Calculated properties

| Formula | System | Theory | Remark | Result |
|---|---|---|---|---|
| amorphous In-Ga-Zn oxide (In:Ga:Zn = 2:2:1) | O atom (bonded to 2 In and 1 Ga at 1.92 to 2.18 Å), defect-free, quenched sample 3 | HSE06 on r²SCAN geometries | such values missed their lab check; a learned potential made the glass | ¹⁷O quadrupole coupling constant (C_Q) 4.59 MHz |
| low-density amorphous InGaZnO4 (4.75 g/cm³) | O atom (bonded to 2 Ga and 1 Zn at 1.83 to 2.02 Å), defect-free, quenched sample 3 | LAK on r²SCAN geometries | such values missed their lab check; a learned potential made the glass | ¹⁷O quadrupole coupling constant (C_Q) 5.36 MHz |
| a-In-Ga-O (cation ratio In:Ga = 1:1) | O atom (bonded to 1 In and 2 Ga at 1.87 to 2.07 Å), defect-free, quenched sample 3 | DFT-r2SCAN | such values missed their lab check; a learned potential made the glass | ¹⁷O quadrupole coupling constant (C_Q) 5.07 MHz; quadrupole asymmetry parameter η 0.38 |
| a-InGaZnO (In:Ga:Zn = 4:1:1) | O atom (bonded to 4 In; 2.58 Å from the defect) at interstitial H (charge -1; as H on metal; nearest metals In at 1.9 Å, In at 2.0 Å, Ga at 2.8 Å, In at 3.0 Å and In at 3.1 Å) | LAK on r²SCAN geometries | such values missed their lab check; a learned potential made the glass; usually not the lowest form at this charge | ¹⁷O quadrupole coupling constant (C_Q) 1.53 MHz |
| amorphous In-Ga-Zn oxide (In:Ga:Zn = 5:1:3) | O atom (bonded to 3 In and 1 Zn; 2.80 Å from the defect) at an O vacancy (charge 0; the missing O was bonded to 3 In and 1 Zn; nearest metals In at 1.7 Å, In at 1.8 Å, In at 2.7 Å, Zn at 2.7 Å and In at 3.6 Å) | DFT-r2SCAN | such values missed their lab check; a learned potential made the glass | ¹⁷O quadrupole coupling constant (C_Q) 2.56 MHz; quadrupole asymmetry parameter η 0.86 |
| amorphous Ga2O3 (a-Ga2O3) | O atom (neighbours Ga at 1.92 Å (which has 4 O), Ga at 1.99 Å (5 O), Ga at 2.02 Å (5 O); 2.51 Å from the defect) at interstitial H (charge -1; as H on metal; nearest metals Ga at 1.7 Å, Ga at 1.8 Å, Ga at 2.6 Å, Ga at 3.2 Å and Ga at 3.4 Å) | HSE06 on r²SCAN geometries | such values missed their lab check; a learned potential made the glass; usually not the lowest form at this charge | ¹⁷O quadrupole coupling constant (C_Q) -3.37 MHz; quadrupole asymmetry parameter η 0.82 |
| amorphous In-Ga oxide (In:Ga = 3:1) | O atom (bonded to 3 In and 1 Ga at 2.10 to 2.41 Å), defect-free, quenched sample 4 | HSE06 on r²SCAN geometries | such values missed their lab check; a learned potential made the glass | ¹⁷O quadrupole coupling constant (C_Q) 4.08 MHz |
| a-InGaZnO (In:Ga:Zn = 10:1:1) | O atom (bonded to 3 In and 1 Zn at 2.13 to 2.25 Å), defect-free, quenched sample 1 | LAK on r²SCAN geometries | such values missed their lab check; a learned potential made the glass | ¹⁷O quadrupole coupling constant (C_Q) 1.87 MHz |
| amorphous In-Zn oxide (In:Zn = 1:1) | O atom (bonded to 3 In and 1 Zn; to 2 In and 2 Zn without the defect; 2.53 Å from the defect) at interstitial H (charge -1; as H on metal; nearest metals Zn at 1.6 Å, In at 1.9 Å, Zn at 2.4 Å, Zn at 2.7 Å and In at 2.8 Å) | DFT-r2SCAN | such values missed their lab check; a learned potential made the glass; usually not the lowest form at this charge | ¹⁷O quadrupole coupling constant (C_Q) -2.98 MHz; quadrupole asymmetry parameter η 0.79 |
| a-InGaZnO (In:Ga:Zn = 1:1:2) | O atom (bonded to 2 Ga and 1 Zn; 3.11 Å from the defect) at an O vacancy (charge 0; the missing O was bonded to 1 In and 2 Ga; nearest metals Ga at 1.5 Å, Ga at 1.6 Å, In at 2.3 Å, Zn at 3.1 Å and Ga at 3.4 Å) | HSE06 on r²SCAN geometries | such values missed their lab check; a learned potential made the glass | ¹⁷O quadrupole coupling constant (C_Q) 3.95 MHz |
| a-In-Zn-O (cation ratio In:Zn = 5:1) | O atom (bonded to 2 In and 2 Zn; 3.79 Å from the defect) at an O vacancy (charge 0; the missing O was bonded to 3 In and 1 Zn; nearest metals In at 1.8 Å, Zn at 2.4 Å, In at 2.6 Å, In at 2.7 Å and In at 3.0 Å) | DFT-r2SCAN | such values missed their lab check; a learned potential made the glass; it may ionize in a larger cell | ¹⁷O quadrupole coupling constant (C_Q) -3.01 MHz; quadrupole asymmetry parameter η 0.72 |
| amorphous In-Ga-Zn oxide (In:Ga:Zn = 5:1:6) | O atom (bonded to 3 In and 1 Zn; 2.63 Å from the defect) at an O vacancy holding one H (charge -1; as H on metal; the missing O was bonded to 1 In, 1 Ga and 2 Zn; nearest metals Zn at 1.9 Å, Ga at 1.9 Å, In at 2.2 Å, Zn at 2.3 Å and Zn at 3.4 Å) | LAK on r²SCAN geometries | such values missed their lab check; a learned potential made the glass; it may ionize in a larger cell; metals trap two of the electrons, and in HSE06 such forms are almost never as stable as charge +1 | ¹⁷O quadrupole coupling constant (C_Q) 2.55 MHz |
| amorphous In-Ga-Zn oxide (In:Ga:Zn = 2:1:1) | O atom (bonded to 3 In and 1 Zn; to 2 In, 1 Ga and 1 Zn without the defect; 2.66 Å from the defect) at interstitial H (charge -1; as H on metal; nearest metals In at 1.8 Å, Zn at 1.9 Å, Zn at 1.9 Å, Zn at 2.3 Å and Ga at 3.2 Å) | LAK on r²SCAN geometries | such values missed their lab check; a learned potential made the glass; usually not the lowest form at this charge; the sign means little, as η is near 1 | ¹⁷O quadrupole coupling constant (C_Q) -3.48 MHz |
| amorphous In2O3 (a-In2O3) | O atom (bonded to 4 In; 2.67 Å from the defect) at an O vacancy (charge 0; the missing O was bonded to 4 In; nearest metals In at 1.6 Å, In at 2.1 Å, In at 2.1 Å and In at 2.7 Å) | LAK on r²SCAN geometries | such values missed their lab check; a learned potential made the glass; it may ionize in a larger cell | ¹⁷O quadrupole coupling constant (C_Q) 2.57 MHz |
| a-InGaZnO (In:Ga:Zn = 3:1:2) | O atom (bonded to 1 In and 2 Ga; to 1 In and 3 Ga without the defect; 1.79 Å from the defect) at an O vacancy (charge +2; the missing O was bonded to 2 In and 1 Ga; nearest metals Ga at 2.4 Å, In at 2.6 Å, Ga at 3.2 Å, In at 3.3 Å and Zn at 3.4 Å) | HSE06 on r²SCAN geometries | such values missed their lab check; a learned potential made the glass | ¹⁷O quadrupole coupling constant (C_Q) 4.40 MHz |
| a-In-Zn-O (cation ratio In:Zn = 2:1) | O atom (bonded to 2 In and 1 Zn at 1.89 to 2.09 Å), defect-free, quenched sample 2 | r²SCAN with semicore states | such values missed their lab check; a learned potential made the glass | ¹⁷O quadrupole coupling constant (C_Q) 5.17 MHz |